DD-PBE0 on HSE06 geometries gives Al-site Au (Au_Al) in α-Al2O3 (space group No. 167) (charge -1, spin 1/2, about C1 symmetry, nucleus: O with 3 Al at 1.82 to 1.96 Å and 1 Au at 2.26 Å, 2.26 Å from the atom with the most spin) an isotropic ¹⁷O hyperfine coupling a of -56.1 MHz, an axial ¹⁷O hyperfine coupling b (A∥ = a + 2b) of -17.5 MHz, a quadrupole coupling eQVzz/h of ¹⁷O of 2.15 MHz and a net spin on the atom (in its Voronoi cell) of 0.099 electrons. hybrid DFT (HSE06) gives Zr-site Sr next to O-site C (Sr_Zr–C_O) in monoclinic ZrO2 (charge +1, spin 1/2, on the O site with 3 Zr at a mean 2.09 Å, about C1 symmetry, nucleus: O with 4 Zr at 2.09 to 2.35 Å, 2.58 Å from the atom with the most spin) (remark: this charge is never the stable one) an isotropic ¹⁷O hyperfine coupling a of -3.10 MHz, an axial ¹⁷O hyperfine coupling b (A∥ = a + 2b) of -2.39 MHz, a quadrupole coupling eQVzz/h of ¹⁷O of -1.24 MHz, a field-gradient asymmetry η of 0.31, a net spin on the atom (in its Voronoi cell) of 0.019 electrons and a net p spin on the atom (in its PAW sphere) of 0.009 electrons.